Simulation summary

PBE+D3(BJ) predicts that a sheet of Ga2TeSe (R3m) (2 layers) (remark: doubtful) has a CBM depth below vacuum of 3.9 eV.
PBEsol gives the (100) surface of Si2CGe (Pmn21) (6.8 Å film) a CBM depth below vacuum of 4.6 eV.
PBE gives the (11-20) facet of In5PAs4 (R3m) (slab thickness = 8.7 Å) a CBM depth below vacuum of 4.1 eV.
PBEsol gives the (110) facet of rock-salt CsF (Fm-3m) (slab thickness = 17.1 Å) a CBM depth below vacuum of 0.7 eV.